{"compound": "triclinic CrWMo2O12", "space_group": "P1", "method": "PBE+U", "remark": "doubtful: the cell and its end members may not have kept one structure", "mixing energy relative to WMoO6 and CrMoO6 in the P21 structure [meV per atom]": 30.16}